DFT results

| formula | space group | case | functional | remark | result |
|---|---|---|---|---|---|
| MgZnHf2O6 | R3 | - | GLLB-SC | - | computed band gap Eg 7.47 eV |
| K2NiF4-type HfSr2O4 | - | - | PBEsol | - | V/N 15.0 Å³ per atom |
| AgSi2 | No. 140 | - | LDA | - | DOS near EF (about ±0.2 eV) 0.418 states/eV per atom |
| TiWHf2O8 | No. 12 | (010) biaxial strain, ε = +1.6% | PBE | - | longest Hf–X distance (X = first-shell neighbor) 2.139 angstrom; out-of-plane strain normal to (010) -1.177 % |
| CoMnB2 | No. 119 | - | r2SCAN | doubtful: it includes the strain energy of another functional's geometry | E_f -0.35 eV atom⁻¹ |
| BiMgNa | No. 129 | - | PET-OMAD-S (machine-learned potential) | - | B0 24 GPa |
| Sn2Ni2Cu3Ag | No. 38 | - | PBE | - | DOS near EF (about ±0.2 eV) 0.462 states/eV per atom |
| SrTe2 | No. 205 | - | PBE | - | mass density 4.538 g/cc; average nearest-neighbor distance 2.985 angstrom; unit-cell edge length a 7.946 angstrom; mean bond length between the Sr site and its 6 nearest neighbours 3.366 angstrom |
| NbTaLi2O6 | No. 148 | pressurized to 8 GPa | PBEsol | - | volume strain εV -4.787 % |
| Au4Co2Fe | No. 166 | - | EAM (force field) | - | second-order elastic constant C44 38.92 GPa |
| SnFe4Zr2C | No. 123 | at the lattice parameters of Ti2Fe4SnC | PBEsol | - | average nearest-neighbor distance 2.424 angstrom; average distance from the Zr site to the atoms in its nearest-neighbour shell 2.565 angstrom |
| CaZn3O4 | Amm2 | - | SevenNet-l3i5 (machine-learned potential) | without LO-TO splitting | ω_max(Γ) 557 cm-1 |
| WNbSi4 | No. 38 | - | r2SCAN | - | V/N 14.2 Å³ per atom |
| V3MnLi2O8 | No. 160 | [0001] axis strained uniaxially by -1% | PBE | - | computed band gap Eg 0.25 eV |
| CrAl3O6 | R3 | at 3 GPa | PBE+U | - | net magnetic moment μ 0.30 μB per atom |
| PdPtGeSi | Pm | -4.5% biaxial strain in the (100) plane, other dimensions held | PET-MAD-S 1.6 (machine-learned potential) | - | strain-induced change in total energy 74.64 meV/atom; avg. in-plane stress (+ = tension) -19.29 GPa |
| In4SbAs3 | No. 215 | - | PBEsol | - | V/N 29.6 Å³ per atom |
| Co4ScSi | No. 187 | (0001) biaxial strain, ε = +2.4% | PBE | - | unit-cell edge length a 5.005 angstrom; lattice parameter c 3.710 angstrom; mass density 6.369 g/cc; average nearest-neighbor distance 2.441 angstrom; d_min(Co–first shell) 2.351 angstrom; longest Co–X distance (X = first-shell neighbor) 2.503 angstrom |
| Hf2CaBaO6 | No. 6 | [010] axis strained uniaxially by +1.5% | HSE06@PBE | - | computed lowest direct bandgap 5.597 eV |
| AlGa2ScO6 | No. 146 | [11-20] axis strained uniaxially by -0.5% | MACE-MPA-0 (machine-learned potential) | - | strain-induced change in total energy 0.196 meV/atom; uniaxial stress σ (positive in tension) -1.235 GPa |
| Li3Ge | No. 225 | at the lattice parameters of In3Ge | PBEsol | - | Fermi-surface average of vF 5.553 10⁵ m/s |
| Sn2Mn5Ti | No. 38 | (100) biaxial strain, ε = +3% | PBE | doubtful | net magnetic moment μ 1.20 μB per atom |
| Ge2SiN4 | No. 160 | - | PBE0@PBE | - | computed band gap Eg 3.76 eV |
| scandium orthophosphate | No. 82 | - | r2SCAN0 | - | computed lowest direct bandgap 7.842 eV |